First-principles data

Within r2SCAN+D4, a 2D form of trigonal GaTeSiAs (P3m1, No. 156) (2-layer) (remark: doubtful) is found to have an E$_{vac}$ − E$_{VBM}$ of 5.61 eV.

A (100) slab of orthorhombic CdZn$_{2}$S$_{3}$ (Imm2, No. 44) (5.8 Å thick film) was studied in r2SCAN meta-GGA, where its E$_{vac}$ − E$_{VBM}$ equals 6.18 eV.